| formula | symmetry | case | functional | remark | result |
|---|---|---|---|---|---|
| Ge<sub>3</sub>Si<sub>2</sub>C | I-4m2 | - | r2SCAN+D3(BJ) | - | N(E) within ~0.2 eV of E<sub>F</sub> 0.023 states/eV per atom |
| B2PAs | P-4m2 | at 12 GPa | WC | - | theoretical band gap E<sub>g</sub> 0.9 eV |
| BaMgSF2 | P4mm | - | r²SCAN | doubtful | hole effective mass (harmonic mean over directions) 0.810 m_0 |
| TiZrSn2P2 | P4mm | - | HSE06 | - | ΔE<sub>f</sub> -0.4 eV/atom |